Calculated properties

r2SCAN+rVV10 predicts that one N2 molecule on free-standing pristine hexagonal bilayer SiO2 (in its well within the opening) has a widening of the opening (mean in-plane move of the nearest O atoms away from the guest) of 0.02 Å and a widening of the opening (mean in-plane move of the nearest Si atoms away from the guest) of 0.01 Å.